Simulation summary

crystal, symmetry, case, functional, remark, total magnetization of the cell [μB], maximum atom-resolved spin moment [μB]
trigonal Ga3In5Te2Se6, P3m1, "neutral In on the Se site (site 5 of 6), 48-atom cell", r2SCAN+D3(BJ)-ATM, "doubtful: the moment doesn't fit the electron count, so bands are partly filled on this k-mesh", 0.763, 0.094
trigonal Zn3Se2Te, P3m1, "Bi incorporated on the Se sublattice (site 1 of 4), 1 in 16", r2SCAN, "doubtful: the moment doesn't fit the electron count, so bands are partly filled on this k-mesh", 0.796, 0.213